First-principles data

Crystal	Symmetry	Method	Formation energy [eV/atom]	experimental value
Ac<sub>2</sub>YGdO<sub>6</sub>	P2<sub>1</sub>/c	r2SCAN meta-GGA	-3.7	-
LiGe<sub>2</sub>N<sub>3</sub>	Cmc2<sub>1</sub>	r2SCAN meta-GGA	-0.5	-
In<sub>2</sub>Pt<sub>8</sub>Po	P4/mmm	r2SCAN meta-GGA	-0.3	-
IrCuO<sub>2</sub>	R-3m	r2SCAN meta-GGA	-0.6	-
1T'''-MoS<sub>2</sub>	-	r²SCAN+rVV10	-0.8	MoS2 (P63/mmc): formation enthalpy = -275 kJ/mol (298 K)
KNO<sub>2</sub>	P2<sub>1</sub>/c	r²SCAN+rVV10	-1.0	KNO2 (orthorhombic): formation enthalpy = -369.82 kJ/mol (298.15 K)
SnF<sub>3</sub>	R-3	r²SCAN+rVV10	-2.6	-
MgCuSn	F-43m	r2SCAN meta-GGA	-0.2	-
AuNi<sub>2</sub>Mg<sub>3</sub>La<sub>3</sub>	P-6	r2SCAN meta-GGA	-0.4	-
UBaO<sub>4</sub>	R-3m	r²SCAN+rVV10	-3.4	UBaO4 (Pbcm): formation enthalpy = -1997.1 kJ/mol
Eu<sub>2</sub>NF<sub>2</sub>	P4/nmm	r2SCAN meta-GGA	-2.9	-
Pd<sub>5</sub>Hf<sub>3</sub>Na<sub>2</sub>	P4mm	r²SCAN+rVV10	-0.6	-
AgK<sub>2</sub>P	Cmcm	r²SCAN+rVV10	-0.4	-
CsIrSn4	I4/mcm	GGA-PBE	-0.2	-
TaAu<sub>2</sub>NaS<sub>4</sub>	I-42m	r²SCAN+rVV10	-0.7	-
triclinic LiTiO<sub>5</sub>P	-	r2SCAN meta-GGA	-2.8	-
Dy2Ni2Sn	Immm	r2SCAN meta-GGA	-0.6	-
SiBO<sub>3</sub>Cl	Cc	r²SCAN+rVV10	-2.5	-
KFeC<sub>3</sub>N<sub>3</sub>	Fm-3m	r²SCAN+rVV10	-0.2	-
ZrTi4C5	I4/m	r2SCAN meta-GGA	-0.9	-
langbeinite-type W<sub>3</sub>Mg<sub>2</sub>Cs<sub>2</sub>O<sub>12</sub>	-	r²SCAN+rVV10	-2.6	-
LaAgPb	P63mc	GGA-PBEsol	-0.5	-
ilmenite CdSnO3	R-3	r²SCAN+rVV10	-1.7	-
cubic perovskite SrLiH<sub>3</sub>	-	r2SCAN meta-GGA	-0.6	-